Simulation summary

We ran DFT (r2SCAN) on AsLa<sub>3</sub>O<sub>7</sub> (Cmcm, No. 63) and found that its electron effective mass along the b axis is 0.68 mₑ, its electron m* (∥ a) is 0.85 mₑ and its electron effective mass along [001] is 0.89 mₑ. We ran r2SCAN+rVV10 on CaMgBr<sub>4</sub> (calcium magnesium bromide) (C2/m, No. 12) and found that its electron effective mass along the b axis is 0.33 mₑ, its m<sub>e</sub>* (11° from [001]) is 0.36 mₑ and its m<sub>n</sub>* at 11° to the bc-plane normal is 0.60 mₑ.